Calculated properties

formula  symmetry  theory  surface energy σ [J/m²]
(102) AgCuIn2Te4 surface  I-4  r²SCAN+rVV10  0.46